At the DFT-HSE06 level, Fr₂AgGaF₆ (space group Fm-3m) (-0.75% (111) biaxial strain) shows a mean atomic volume of 18.1 Å³/atom.